First-principles data

Task: estimate the r²SCAN+rVV10//rev-vdW-DF2 result for CH3CH2C(O)CHCHCHCH on Ni(111) (remark: the same calculation in rev-vdW-DF2 missed its lab check).
Answer: formation energy (gas-phase references: CH4, H2O, H2) 6.46 eV

Q: What does RPBE//rev-vdW-DF2 give for CH2CH on Ir(211) (remark: the same calculation in rev-vdW-DF2 missed its lab check)?
A: The formation energy relative to CH4(g) and H2(g) is 1.41 eV.

Q: What does optB88-vdW//rev-vdW-DF2 give for CH3C(CH3)N on Mo(110) (remark: the same calculation in rev-vdW-DF2 missed its lab check)?
A: The formation energy (gas-phase references: CH4, NH3, H2) is 0.62 eV.

Q: What does r2SCAN give for oxygen interstitial (O_i) in amorphous In-Zn oxide with In:Zn = 1:3 (at a site where it rests at charge 0 as a peroxide ion, with O bonded to Zn at 2.00 Å, Zn at 2.08 Å, Zn at 2.22 Å, and O bonded to Zn at 2.04 Å, In at 2.13 Å, Zn at 2.13 Å, Fermi level at the conduction band minimum, against ½O2) (remark: a learned potential made the glass; not checked against measurements, and a related check on crystals missed; one site in one model)?
A: The energy of formation for charge state 0 is 0.85 eV and the energy of formation for charge state -2 is -0.08 eV.

Task: estimate the RPBE//rev-vdW-DF2 result for PF adsorbed on the Si-terminated (10-11) surface of hexagonal MoSi2 (remark: the same calculation in rev-vdW-DF2 missed its lab check).
Answer: formation energy (gas-phase references: HF, PH3, H2) -0.58 eV

Task: estimate the rev-vdW-DF2 result for CHNH2 bound to the (001) face of β-Mo2N terminated by both molybdenum and nitrogen (remark: this method missed its lab check).
Answer: formation energy (gas-phase references: CH4, NH3, H2) 0.49 eV

Task: estimate the optB88-vdW//rev-vdW-DF2 result for Ru(CO) on O/Ru(0001) at an O precoverage of 11.8 atoms/nm² (supercell area of 1.02 nm²) (remark: the same calculation in rev-vdW-DF2 missed its lab check on clean surfaces).
Answer: formation energy taking Ru(s), CH4(g), H2O(g) and H2(g) as the reference states 2.67 eV and ΔE_ads relative to the clean surface (positive = weaker adsorption) 0.54 eV

Task: estimate the HSE06 result for the F_O defect in amorphous InGaZnO4 with a low mass density of 5.24 g cm⁻³ (O site with Ga–O = 1.82 Å and In–O = 2.15, 2.19 Å before defect formation, E_F = E_CBM, chemical potentials from ½F2 and ½O2) (remark: a learned potential made the glass; not checked against measurements; one site in one model).
Answer: energy of formation for charge state +1 -0.86 eV